DFT results

In₃RhMgBa (space group No. 51), neutral Mg-site vacancy (V_Mg), Mg-rich by r²SCAN -> formation enthalpy 1.84 eV
BeCdS₂ (space group No. 122), Be-site vacancy (V_Be) by r2SCAN with HSE06 band edges -> no. of unpaired e⁻ (charge +2) 0.00, no. of unpaired e⁻ (charge 0) 0.00, no. of unpaired e⁻ (charge -1) 1, no. of unpaired e⁻ (charge -2) 0.00
HfZrO₄ (HZO) (space group No. 7), Mg-for-Hf substitution next to a Ti-for-Hf substitution (Mg_Hf–Ti_Hf), alloy with ordered site occupancy by HSE06 (remark: the host may rearrange around Mg_Hf–Ti_Hf(+1)) -> defect magnetic moment μ in the q = +1 state 1 Bohr magnetons
4H-silicon carbide, Ru-for-C substitution (Ru_C), 2a site at (0, 0, 0.19) by r2SCAN with HSE06 band edges -> no. of unpaired e⁻ (charge +3) 1, no. of unpaired e⁻ (charge +2) 2, no. of unpaired e⁻ (charge +1) 1, no. of unpaired e⁻ (charge 0) 0.00, no. of unpaired e⁻ (charge -1) 1, no. of unpaired e⁻ (charge -2) 0.00
ScTlP₂S₇ (space group No. 5) by r2SCAN+rVV10 -> convex hull distance ΔE_hull 0.0 meV per atom, crystal binding energy relative to isolated atoms 3.99 eV per atom, volumetric mass density 3.37 g/cm^3, formation energy with SOC -0.777 eV per atom
NbCuO₃ (space group No. 12), H in an interstitial position (Hᵢ), defect formation energy minimized over growth conditions by r2SCAN with HSE06 band edges -> energy of defect formation with the Fermi level at the gap centre 0.59 eV
Nb₃S₄ (space group No. 164) by r2SCAN+rVV10 -> relaxation strain of the exfoliated layer 0.0 %, stacking period per layer in the parent crystal 12.76 Å, shortest interatomic distance between layers 3.54 Å
ZrCaGeO₅ (space group No. 2), (10-2)-oriented surface, terminated by O over O and O, from the bulk band edges by HSE06 -> ionisation energy 8.91 eV
AuAgBa₄O₆ (space group No. 63), O-site vacancy (V_O), on the 8f position with (x, y, z) = (0, 0.27, 0.61) by r2SCAN with HSE06 band edges (remark: further charges may be stable) -> no. of unpaired e⁻ (charge +1) 1, no. of unpaired e⁻ (charge 0) 0.00
Ca₃Ge₄ (space group No. 176), N-for-Ge substitution (N_Ge), 12i site at (0.09, 0.35, 0.1), under the growth conditions most favorable for the defect by r2SCAN with HSE06 band edges (remark: further charges may be stable) -> defect formation energy ΔHD,q (q = +1, EF = EV) 1.56 eV, defect formation energy ΔHD,q (q = -1, EF = EV) 2.78 eV
BPS4 (space group I222), F on S's site by r2SCAN+rVV10 with HSE06 band edges -> 0–0 transition energy for hole capture starting from charge state -1 1.66 eV, structural relaxation energy after a defect of charge -1 captures a hole 0.58 eV, ⟨ħω⟩ (h⁺ capture, initial q = -1) 32 meV, lower-bound Huang-Rhys factor for capture of a hole by the defect with charge -1 18.4, classical barrier for nonradiative hole capture in charge state -1 0.49 eV, photoluminescence peak energy for radiative recombination of a valence-band hole with the defect in charge state -1 1.07 eV
CuAu-ordered copper indium sulfide by r²SCAN -> convex hull distance ΔE_hull 0.0 meV per atom, crystal binding energy relative to isolated atoms 3.69 eV per atom, volumetric mass density 4.74 g/cm^3; vs observed: CuInS2 (chalcopyrite, I-42d): density = 4.75 g/cm³
baddeleyite-type hafnium oxide, Zr-for-Hf substitution next to a Hf-site vacancy (Zr_Hf–V_Hf) by HSE06 (remark: the host may rearrange around Zr_Hf–v_Hf(+1); a lower state of Zr_Hf–v_Hf(+1) may be missing; v_Hf(+1) can rearrange into a lower defect; the host may rearrange around v_Hf(+1); a lower state of v_Hf(+1) may be missing) -> pairing energy for Fermi level at the host's own trapped hole's level (energy cost of separating the pair) 0.03 eV
SmNa₃Br₆ (space group No. 148), Sm on the Na site (Sm_Na), 6c position, (x, y, z) = (0, 0, 0.31) by r2SCAN+rVV10 with HSE06 band edges (remark: 4f levels left out) -> transition level ε(+/2+) measured from the VBM 3.38 eV, transition level ε(+/2+) measured down from the CBM 2.21 eV, transition level ε(0/+) measured from the VBM 4.64 eV, transition level ε(0/+) measured down from the CBM 0.95 eV, transition level ε(-/0) measured from the VBM 5.41 eV, transition level ε(-/0) measured down from the CBM 0.18 eV
Ta₂O₅ (tantalum pentoxide) (space group No. 51), (102)-oriented surface, terminated by half a plane of TaO over O, from the bulk band edges by r²SCAN -> electron affinity (EA) 3.67 eV; vs observed: Ta2O5 (phase not stated): electron affinity = 3.3 eV
Mg₂SrS₃ (space group No. 164), Ni-for-Mg substitution (Ni_Mg), defect formation energy minimized over growth conditions by r2SCAN with HSE06 band edges -> energy of defect formation with the Fermi level at the gap centre 0.64 eV
arsenopyrite-type RuSbS, Sb-site vacancy (V_Sb) by r2SCAN with HSE06 band edges -> transition level ε(-/0) measured from the VBM 0.55 eV, transition level ε(-/0) measured down from the CBM 0.99 eV, transition level ε(2-/-) measured from the VBM 1.07 eV, transition level ε(2-/-) measured down from the CBM 0.47 eV
melilite-type CuBa₂Ge₂O₇, (110)-oriented surface, terminated by GeO over 2 O, from the bulk band edges by HSE06 -> ionisation energy 7.21 eV
3R-tungsten diselenide, O-for-Se substitution (O_Se), Wyckoff 3a (0, 0, 0.25), at the chemical potential limit that most favors the defect by r2SCAN+rVV10 with HSE06 band edges -> defect formation energy ΔHD,q (q = 0, EF = EV) 0.66 eV
RbLaW2O8 (space group C2/m), O vacancy, site 4i at 0.49 0 0.65, in the growth that favours it most by r2SCAN with HSE06 band edges -> energy of defect formation with the Fermi level at the gap centre 0.56 eV
Nb₃CrS₆ (space group No. 182), (10-10)-oriented surface, terminated by half a plane of Nb₂S₄ over CrNb₂S₄ by r²SCAN -> half the trace of the surface stress tensor (tensile positive) 0.1 N/m
CaZr(AsO4)2 (space group I-4m2), (112) surface, ending in 2 O over O by r²SCAN -> specific surface energy 1.40 J/m²
Tl₃Sm₅ (space group No. 140), (110)-oriented surface, terminated by 2 Sm over Tl and, on the other side, terminated by Sm₂Tl₂ over 2 Sm by r²SCAN -> surface energy γ̄ (mean of top and bottom surfaces) 1.11 J/m², mean direction-averaged surface stress (tensile positive) 0.6 N/m
rhombohedral bismuth triiodide, Mg-for-Bi substitution (Mg_Bi) by r2SCAN+rVV10 with HSE06 band edges (remark: further charges may be stable) -> emission FWHM at 300 K for electron capture in charge state 0 0.53 eV